Calculations on a P-for-As substitution (P_As) (site 2 of 4) in triclinic Ga6AlAs4Sb3 (P1) (1 in 8) with PBEsol yield a ΔE_sub of -0.07 eV.

Calculations on Ta substituting for Zr (next to 1 S and 5 Se) in Hf2Zr2S3Se5 (Pm) (1 in 4) with r2SCAN+D3(BJ) yield a ΔE_sub of 2.15 eV.

With HSE06, we obtain for Cs substituting for Ba in BaYMnS4 (P21/m) (1 in 4) (remark: doubtful: it includes the strain energy of another functional's geometry) a ΔE_sub of 3.46 eV.

Calculations on a Sb-for-Si substitution (Sb_Si) in high-pressure clinoenstatite (magnesium metasilicate) (C2/c) (1 in 12) with PBEsol yield a ΔE_sub of 6.54 eV.

Calculations on a Pb-for-In substitution (Pb_In) (next to 2 P and 2 Te) in tetragonal AgIn3P2Te2 (P-4m2) (1 in 12) with SOGGA (remark: doubtful: it includes the strain energy of another functional's geometry) yield a ΔE_sub of 1.10 eV.

With LDA, we obtain for a Pb-for-In substitution (Pb_In) (site 2 of 2) in tetragonal Pd12AuIn3 (P4/mmm) (1 in 6) (remark: doubtful: it includes the strain energy of another functional's geometry) a ΔE_sub of 0.76 eV.

Calculations on a La-for-Ca substitution (La_Ca) in monoclinic Sr2CaTaO6 (P2_1/c) (1 in 4) with r2SCAN+SOC (remark: doubtful: it includes the strain energy of another functional's geometry) yield a ΔE_sub of -3.39 eV.

With optB88-vdW, we obtain for a Br-for-Te substitution (Br_Te) (site 2 of 2) in rhombohedral Pt3Se4Te2 (R3) (1 in 8) (remark: doubtful: it includes the strain energy of another functional's geometry) a ΔE_sub of 0.27 eV.

Calculations on a Se-for-Zn substitution (Se_Zn) in chalcopyrite zinc germanium arsenide (1 in 16) with r²SCAN yield a ΔE_sub of 2.76 eV.

With LDA, we obtain for a Ta-for-Zr substitution (Ta_Zr) in 1T-zirconium ditelluride (1 in 9) (remark: doubtful: it includes the strain energy of another functional's geometry) a ΔE_sub of 1.76 eV.

Calculations on a Ta-for-Ge substitution (Ta_Ge) in hexagonal Sc5Ge3 (P6_3/mcm) (1 in 12) with LDA (remark: doubtful: it includes the strain energy of another functional's geometry) yield a ΔE_sub of 3.90 eV.

Calculations on W substituting for Zr (site 2 of 2) in Hf4Zr3N8 (C2/m) (1 in 6) with PBEsol yield a ΔE_sub of 3.58 eV.

Calculations on Ir substituting for Ru in La5Ru2 (P-1) (1 in 8) with optB88-vdW (remark: doubtful: it includes the strain energy of another functional's geometry) yield a ΔE_sub of -1.10 eV.

With vdW-DF2, we obtain for Co substituting for Cr (4-fold site) in Ca2Cr2O5 (Cm) (1 in 8) (remark: not the ground state; doubtful: it includes the strain energy of another functional's geometry) a ΔE_sub of 1.26 eV.

With HSE06, we obtain for a Pb-for-In substitution (Pb_In) in tetragonal MnPd6In (P4/mmm) (1 in 4) a ΔE_sub of 0.55 eV.

With PBEsol, we obtain for Pb substituting for P (3-fold site) in MgP2 (Cmce) (1 in 48) a ΔE_sub of 2.10 eV.

With HSE06, we obtain for a Rh-for-Nb substitution (Rh_Nb) in A15 Nb3Ir (1 in 24) (remark: doubtful: it includes the strain energy of another functional's geometry) a ΔE_sub of 0.16 eV.

With BEEF-vdW, we obtain for a Si-for-Ge substitution (Si_Ge) (site 4 of 4) in hexagonal ZrMn6GaGe5 (P-6m2) (1 in 15) (remark: doubtful: it includes the strain energy of another functional's geometry) a ΔE_sub of -0.16 eV.

With SOGGA11, we obtain for a Sn-for-In substitution (Sn_In) in rhombohedral InAl4AsSb4 (R3m) (1 in 4) (remark: doubtful: it includes the strain energy of another functional's geometry) a ΔE_sub of 0.41 eV.

With SOGGA, we obtain for a Sn-for-Al substitution (Sn_Al) in orthorhombic SrGa2Al (Pnma) (1 in 8) (remark: doubtful: it includes the strain energy of another functional's geometry) a ΔE_sub of -0.20 eV.

With r²SCAN, we obtain for an Ir-for-Sr substitution (Ir_Sr) (10-fold site) in palmierite-type strontium orthovanadate (1 in 6) a ΔE_sub of 10.61 eV.

With SCAN+rVV10, we obtain for a Ge-for-Al substitution (Ge_Al) in tetragonal Mg6GaAl (P4/mmm) (1 in 4) (remark: doubtful: it includes the strain energy of another functional's geometry) a ΔE_sub of -0.46 eV.

Calculations on an Al-for-Sn substitution (Al_Sn) (next to 6 Pd and 3 Pt) in hexagonal PdPtSn (P-62m) (1 in 9) with r²SCAN yield a ΔE_sub of -0.93 eV.

Calculations on a Hf-for-U substitution (Hf_U) in tetragonal USbTe (P4/nmm) (1 in 8) with LDA (remark: doubtful: it includes the strain energy of another functional's geometry) yield a ΔE_sub of -0.28 eV.

With BEEF-vdW, we obtain for a Ga-for-Ge substitution (Ga_Ge) in triclinic Hf3Ge (P1) (1 in 8) (remark: doubtful: it includes the strain energy of another functional's geometry) a ΔE_sub of 0.79 eV.

Calculations on Zn substituting for Al in A15 Mo3Al (Pm-3n) (1 in 8) with PET-MAD-S 1.6 (machine-learned potential) yield a ΔE_sub of 0.96 eV.

Calculations on a Bi-for-Mo substitution (Bi_Mo) in triclinic W2TiMoTe8 (P1) (1 in 4) with rVV10 yield a ΔE_sub of 1.39 eV.

Calculations on a Pd-for-Pt substitution (Pd_Pt) (5-fold site) in orthorhombic LaPt2Ga (Pnma) (1 in 16) with r2SCAN+SOC (remark: doubtful: it includes the strain energy of another functional's geometry) yield a ΔE_sub of 0.36 eV.

Calculations on Ge substituting for As in Bi4As2S3 (P-3m1) (1 in 8) with r2SCAN+D3(BJ) yield a ΔE_sub of 1.40 eV.

With HSE06, we obtain for a Si-for-P substitution (Si_P) in monoclinic lithium barium phosphate (1 in 6) a ΔE_sub of 2.32 eV.

Calculations on a Fe-for-Cr substitution (Fe_Cr) in tetragonal BaCrS2 (P4/nmm) (1 in 8) with PBEsol yield a ΔE_sub of 0.47 eV.

Calculations on a Si-for-As substitution (Si_As) in monoclinic Ga4P2AsSb (Pm) (1 in 4) with rVV10 (remark: doubtful: it includes the strain energy of another functional's geometry) yield a ΔE_sub of 0.82 eV.